Compound, Case, Method, Remark, Result
clean TiN (100) facet, "reaction [C5H8N]* + Ru(tmm)(CO)3 → [C5H8N]Ru(tmm)(CO)2* + CO (Ru(tmm)(CO)3 = tricarbonyl(trimethylenemethane)ruthenium) at a full inhibitor layer of pentanenitrile (bound by BuCN → C5H8N* + ½ H2; 2.8 per nm²), lateral cell area: 1.78 nm²", r2SCAN+rVV10, not checked against measurements, "apparent barrier (transition state vs. separated reactants) 1.01 eV; reaction energy to the adsorbed products, relative to the separated reactants 0.73 eV; overall reaction energy, separated reactants to separated products 0.53 eV"
a-HfO₂ slab with 6.7 surface OH per nm², "reaction O-H* + HfCl4 → O-HfCl3* + HCl at a full inhibitor layer of dichlorodimethylsilane (bound by SiMe2Cl2 + H* → SiC2H6Cl* + HCl; 3.3 per nm²), 1.19 nm² surface unit cell, gas-phase pressure of 10 Pa", transition-state theory on optB88-vdW//r2SCAN+rVV10, not checked against measurements; one patch of a glass that a learned potential made; with estimated vibrations, "log10(r_net / s⁻¹) per site at 150 °C, competing reactions neglected -16.3; log10(r_net / s⁻¹) per site at 250 °C, competing reactions neglected -13.4; log10(r_net / s⁻¹) per site at 350 °C, competing reactions neglected -11.4"
pristine Cu(111), "bis(ethylcyclopentadienyl)ruthenium adsorbed on a full inhibitor layer of imidazole (bound by imidazole → C3H3N2* + ½ H2; 6.1 per nm²), lateral cell area: 1.48 nm²", transition-state theory on rev-vdW-DF2//r2SCAN+rVV10, not checked against measurements; with estimated vibrations, log10 of the molecular desorption rate constant in s⁻¹ at 150 °C 12.5
bare Ru(10-10), "reaction Hf(NMe2)4 → Hf(NMe2)3* + NMe2* (Hf(NMe2)4 = tetrakis(dimethylamido)hafnium) at a full inhibitor layer of aniline (bound by aniline → C6H6N* + ½ H2; 3.3 per nm²), 0.92 nm² cell, gas at 10 Pa", transition-state theory on rev-vdW-DF2//r2SCAN+rVV10, "not checked against measurements; crowded by its periodic images; its electronic state is in doubt; r2SCAN+rVV10's magnetism here may be an artefact; the inhibitors move aside, over an unknown barrier; the product can fall back, so it assumes a further step that takes 1 s; with estimated vibrations", "log10(r_net / s⁻¹) per site at 150 °C, competing reactions neglected -36.5; log10(r_net / s⁻¹) per site at 250 °C, competing reactions neglected -33.4; log10(r_net / s⁻¹) per site at 350 °C, competing reactions neglected -31.2"
pristine W(110), "MoCl5 adsorbed on a full inhibitor layer of butanal (bound by butanal → C4H7O* + ½ H2; 4.0 per nm²), less one molecule per cell,, lateral cell area: 1.48 nm²", rev-vdW-DF2//r2SCAN+rVV10, "not checked against measurements; the inhibitors move aside, over an unknown barrier", "molecular E_ads, negative for exothermic adsorption -4.05 eV"
a-SiO₂ slab with 4.1 surface OH per nm², "reaction O-H* + Mo(MeCp)(CO)2(NO) → O-Mo(CO)2(NO)* + MeCpH (Mo(MeCp)(CO)2(NO) = dicarbonyl(methylcyclopentadienyl)(nitrosyl)molybdenum) at a full inhibitor layer of bis(dimethylamino)dimethylsilane (bound by SiMe2(NMe2)2 + H* → SiC4H12N* + C2H7N; 2.1 per nm²), lateral cell area: 1.45 nm²", r2SCAN+rVV10, "not checked against measurements; from a constrained structure, not a true saddle; one patch of a glass that a learned potential made; the slab has a lower form", "apparent barrier (transition state vs. separated reactants) 1.00 eV; transition-state energy relative to the adsorbed state 1.77 eV; ETS(inhibited) − ETS(uninhibited), each at its best site 0.38 eV"